DFT results

We ran RPBE//r²SCAN+rVV10 on the reaction PH2C(CH3)3(g) → PHC(CH3)3* + H* (dissociative adsorption) at two bonded surface atoms (bare Ge and bare Ge) on otherwise H-saturated Ge(110) (cell cross-section 1.36 nm² parallel to the surface) (remark: not checked against measurements) and found that its adsorption energy before reaction (negative if bound) is -0.25 eV and its reaction energy relative to the separated reactants is -0.24 eV.
When the reaction SiHCl3(g) → SiHCl2* + Cl* (dissociative adsorption) at two neighbouring rebonded atoms at a step's foot (bare Si and bare Si) on Si(001)-(2×1) with SB steps having rebonded edges and H passivation away from the reaction site (cell cross-section 4.73 nm² parallel to the surface) is calculated with RPBE//r²SCAN+rVV10 (remark: not checked against measurements), the adsorption energy before reaction (negative if bound) is 0.24 eV and the reaction energy relative to the separated reactants is -1.83 eV.
We ran HSE06-D3(BJ)//r²SCAN+rVV10 on the reaction SiH3Cl(g) → SiH3* + Cl* (dissociative adsorption; SiH3 goes to the Ge atom and Cl to the Si atom) at neighbouring atoms of two dimers in one row (bare Si and bare Ge) on otherwise H-covered Si(001)-2×1 (2.36 nm² cell) (remark: not checked against measurements) and found that its adsorption energy before reaction (negative if bound) is -0.66 eV and its reaction energy relative to the separated reactants is -2.56 eV.
When the reaction O-H* + GeCl4 → O-GeCl3* + HCl (first ligand exchange) on α-cristobalite SiO2(101) with a single-silanol density of 4.9 nm⁻² (calculated in a cell of 1.63 square nanometers) is calculated with HSE06-D3(BJ)//r²SCAN+rVV10 (remark: not checked against measurements), the reactant adsorption energy (negative if bound) is -0.51 eV, the final-state energy with the by-product desorbed, referenced to the isolated reactants is -0.10 eV, the pre-desorption reaction energy E_rxn (vs. separated reactants) is -0.52 eV and the desorption energy of the gaseous byproduct is 0.42 eV.
When the reaction O-H* + Hf(NEtMe)4 → O-Hf(NEtMe)3* + HNEtMe (first ligand exchange) on α-phase Al2O3(0001) surface after hydroxylation, with an areal density of bridging OH of 15.3 nm⁻² (cell cross-section 1.37 nm² parallel to the surface) is calculated with ωB97M-V//r²SCAN+rVV10 (remark: not checked against measurements), the adsorption energy before reaction (negative if bound) is -1.35 eV, the energy of reaction from isolated reactants to isolated products, at the best site identified is -2.41 eV and the pre-desorption reaction energy, from separated reactants to adsorbed products is -0.88 eV.
When the ligand transfer F* + SnCl4 → Cl* + SnFCl3, which hands Cl to a top Hf atom (originally bonded to 5 F and 1 O) on F-covered amorphous HfO2 (6.7 F atoms/nm²) (simulation cell with a 1.19 nm² cross-section parallel to the surface) is calculated with rev-vdW-DF2//r²SCAN+rVV10 (remark: not checked against measurements; one patch of a glass that a learned potential made; the surface is metastable, as it has a lower form), the adsorption energy before reaction (negative if bound) is -0.88 eV, the energy change of reaction, separated reactants to products after desorption is 0.59 eV, the energy of the adsorbed product state with respect to the separated reactants is -0.26 eV and the desorption energy of the product molecule is 0.85 eV.
We ran RPBE//r²SCAN+rVV10 on the reaction N-HfCl3* + NH3 → N-HfCl2(NH2)* + HCl (co-reactant's ligand exchange; following N-H* + HfCl4 → N-HfCl3* + HCl; the grafted Hf is bonded to one N and three NH2 of the surface) on (0001) surface of β-Si3N4 covered by 6.0 NH2 and 6.0 NH per nm² (cell cross-section 1.50 nm² parallel to the surface) (remark: not checked against measurements) and found that its adsorption energy before reaction (negative if bound) is -0.19 eV, its energy change on going from the separated reactants to the separated products is 1.19 eV, its pre-desorption reaction energy, from separated reactants to adsorbed products is 0.98 eV and its desorption energy E_des (gaseous product) is 0.22 eV.
We ran HSE06-D3(BJ)//r²SCAN+rVV10 on the reaction SiF4(g) → SiF3* + F* (dissociative adsorption) at two neighbouring atoms of a step's edge (bare C and bare C) on otherwise H-covered 4H-SiC(0001) with bilayer steps (2.62 nm² cell) (remark: not checked against measurements) and found that its adsorption energy before reaction (negative if bound) is -0.27 eV and its reaction energy relative to the separated reactants is -1.06 eV.